Co2CuAg (Pmm2) was studied in SCAN (remark: doubtful: it includes the strain energy of another functional's geometry), where its enthalpy of mixing ΔH_mix from the P-6m2 end members CoAg and CoCu equals 34.60 meV per atom. Within optB86b-vdW, Co4CuAg3 (P-6m2) (remark: doubtful: it includes the strain energy of another functional's geometry) is found to have an enthalpy of mixing ΔH_mix from the P-6m2 end members CoAg and CoCu of 21.62 meV per atom.